- m-HfO<sub>2</sub>(010) between two Mo(110) contacts (5.6 extra O/nm²), O atom (bonded to 1 Hf at 1.97 Å and 2 Mo at 2.00 to 2.08 Å; 4.1 Å from the defect's centre; 1.2 Å outside the electrode's outer plane) at Al on Hf's site (3.3 Å into the monoclinic HfO2(010) from the electrode's outer plane) in a stack: LAK ΔSCF on r2SCAN geometries (remark: atoms' shifts narrowly missed their lab check; one small model of the interface; atoms move off their sites) O 1s binding energy shift with respect to the same atom without the defect 0.40 eV
- hydroxylated monoclinic HfO2(-111), with 2.3 terminal OH and 2.3 bridging OH per nm², O atom (bonded to S, and to Hf of the surface; one of 2 alike) of intact adsorbed MeSO3H, coverage 0.76 per nm²: HSE06 ΔSCF on r2SCAN+rVV10 geometries (remark: not checked against measurements; at best metastable, as a reacted form is lower) O 1s XPS chemical shift from O bound to S in gas-phase methanesulfonic acid (MSA) 0.02 eV